compound & symmetry & system & functional & mean-field Néel temperature T_N from energy mapping [K] & Weiss temperature θ from a fit to spin-configuration energies [K] & spin-wave bandwidth from exchange constants fitted to magnetic orderings [meV] & spin-wave speed c from a spin model fitted to the energies of magnetic orderings [km/s] \\
\hline
scandium iron silicide (Sc$_2$Fe$_3$Si) & P6$_3$/mmc, no. 194 & transition: Néel & r2SCAN fit to orders & 1865 & 1449 & 834 & 47.9 \\
double perovskite Ba2NiMoO6 & Fm-3m & transition: Néel & r2SCAN+U fit to orders & 51 & -60 & 14 & 10.1 \\